{"formula": "Sc3IrO7", "sg": "C2221", "xc": "r²SCAN", "remark": "not the ground state", "unit-cell edge length a [Å]": 7.153, "lattice parameter b [Å]": 9.953, "cell parameter along the c axis [Å]": 6.950}
{"formula": "tetragonal VMnNi14", "sg": "P4/mmm, #123", "case": "neutral point defect Mn_Ni (site 2 of 5), 32-atom supercell, referenced to the pure elements", "xc": "r²SCAN", "remark": "doubtful", "defect formation energy [eV]": -0.77}
{"formula": "orthorhombic InCu3Ga4O8", "sg": "Pmm2, #25", "case": "point defect Si_Ga (site 1 of 2), 1 of 8 replaced", "xc": "PBEsol", "calculated energy gap between occupied and unoccupied states [eV]": 0.000}
{"formula": "Bi5SbS3Te6", "case": "neutral point defect V_S (site 2 of 3) in a sheet, supercell of 30 atoms", "xc": "LDA", "remark": "doubtful: the cells may differ in a second way, such as a distortion that only some of them made, so their differences needn't come from the stated change", "electron affinity χ [eV]": 4.52}